Simulation summary

Crystal  Case  Functional  Remark  A_iso(²⁹Si) [MHz]  ²⁹Si anisotropic HFCC A_aniso (A∥ = A_iso + 2A_aniso) [MHz]
4H-silicon carbide  defect pair of an aluminum-on-silicon substitution and an aluminum-on-silicon substitution, 4H polytype, charge 0, spin 1, on the quasi-cubic site of Si and the quasi-cubic site of Si, about Cs symmetry, nucleus: Si with 4 C at 1.84 to 1.89 Å, 1.84 Å from the atom with the most spin  DD-PBE0 on HSE06 geometries  the ground state is unsure; probably depends on the cell's size; the isotropic part lacks core polarization  12.5  -0.69